First-principles data

Crystal; Case; Theory; Remark; Integrated IR absorption intensity per cell, polarised along the surface normal [km/mol]
α-cristobalite SiO2(101) with 4.9 single silanols per nm²; "band of the Si-O stretch of OH bonded to Si (mixed with the bend of OH bonded to Si; motion of the slab's own bonds; 5 modes per cell) at the reacting site before the step O-H* + Si(nPr)Cl3 → O-Si(nPr)Cl2* + HCl, 1.6 nm² cell"; rev-vdW-DF2; not checked against measurements; 320